DFT results

Q: What does HSE06 give for interstitial H near the interface of orthorhombic Hf0.5Zr0.5O2(100) on amorphous SiO2 (4.0 Å into the orthorhombic Hf0.5Zr0.5O2 from interface 2, bonded to 1 O at charge +1, bonded to 2 Hf + 1 Zr at charge -1) (remark: one site in one model; this method missed its lab check; includes rebonding)?
A: The total mass-weighted displacement, +1/-1 is 8.0 amu^½ Å.

Task: estimate the r2SCAN result for Rh on Zr's site in monoclinic ZrO2 in P21/c (net spin 1 μB at charge 0 and 0 μB at charge -1).
Answer: offset ΔQ of the potential energy curve minima for charge states 0 and -1 1.28 amu^½ Å and peak atomic displacement for the 0/-1 charge-state pair 0.09 Å

Q: What does HISS give for a substitutional niobium impurity at the gallium site in α-GaN (net spin moment: 1 μB for charge +1, 2 μB for charge 0)?
A: The offset ΔQ of the potential energy curve minima for charge states +1 and 0 is 1.24 amu^½ Å and the peak atomic displacement for the +1/0 charge-state pair is 0.11 Å.

Task: estimate the r2SCAN result for Bi on Si's site in β-Si3N4 in P63/m (net spin 1 μB at charge 0 and 0 μB at charge -1, in a metastable form at charge 0) (remark: it has rearranged away from the named sites; one charge is never the lowest (negative U)).
Answer: offset ΔQ of the potential energy curve minima for charge states 0 and -1 1.11 amu^½ Å and peak atomic displacement for the 0/-1 charge-state pair 0.10 Å

Task: estimate the HSE06 result for Be on Si's site in diamond cubic Si in Fd-3m (net spin 1 μB at charge -1 and 0 μB at charge -2).
Answer: offset ΔQ of the potential energy curve minima for charge states -1 and -2 1.06 amu^½ Å and peak atomic displacement for the -1/-2 charge-state pair 0.10 Å

Task: estimate the HISS result for interstitial hydrogen in HfSiO4 in I41/amd (net spin moment: 0 μB for charge +1, 1 μB for charge 0) (remark: one charge is never the lowest (negative U)).
Answer: offset ΔQ of the potential energy curve minima for charge states +1 and 0 3.59 amu^½ Å and peak atomic displacement for the +1/0 charge-state pair 0.72 Å

Q: What does r2SCAN give for a substitutional silicon impurity at the hafnium site in m-HfO2 (net spin moment: 1 μB for charge +1, 0 μB for charge 0)?
A: The offset ΔQ of the potential energy curve minima for charge states +1 and 0 is 3.04 amu^½ Å and the peak atomic displacement for the +1/0 charge-state pair is 0.25 Å.

Q: What does r2SCAN give for interstitial Ag in 4H-SiC in P63mc (net spin 1 μB at charge 0 and 0 μB at charge -1, in a metastable form at charge 0) (remark: one charge is never the lowest (negative U))?
A: The offset ΔQ of the potential energy curve minima for charge states 0 and -1 is 1.01 amu^½ Å and the peak atomic displacement for the 0/-1 charge-state pair is 0.09 Å.